Simulation summary

## a-Ti33.33O66.67 (at.%), Cu(Ti) center, averaged over sites
HSE06 results
remark: this method missed its lab check; a learned potential made the glass
vertical charge transition level above the VBM, charge -3 to -2: 2.39 eV
vertical CTL (-3 → -2) depth from the CBM: 1.85 eV